Calculated properties

We ran PET-OMat-S (machine-learned potential) on As5Ga2In4Sb (#5) (remark: without LO-TO splitting) and found that its highest optical phonon frequency at Γ is 223 1/cm.
When ScGaN2 (P-4m2) is calculated with GGA-PBE (remark: without LO-TO splitting), the highest optical phonon frequency at Γ is 622 1/cm.